bixbyite Y2O3, pair made of hafnium on the yttrium site and hydrogen in an interstitial position, charge +1, spin 1/2, on the Y site with 6 O at a mean 2.28 Å, about C1 symmetry, nucleus: Y with 6 O at 2.26 to 2.33 Å and 1 H at 2.41 Å, 2.41 Å from the atom with the most spin by HSE06 (remark: this charge is never the stable one; the isotropic part lacks core polarization) -> smallest-magnitude principal value of the ⁸⁹Y hyperfine tensor 8.49 MHz, ⁸⁹Y hyperfine A-tensor eigenvalue of second-largest magnitude 8.99 MHz, ⁸⁹Y HFC principal value (largest in magnitude) 9.09 MHz